amorphous InGaZnO₄ generated with a cooling rate of 3 K/ps, Zn atom (bonded to 4 O at 1.88 to 2.23 Å), sample 8, generated by quenching, no defect introduced; r2SCAN (remark: such values missed their lab check; a learned potential made the glass); C_Q(⁶⁷Zn): 30.9 MHz; quadrupole asymmetry parameter η: 0.67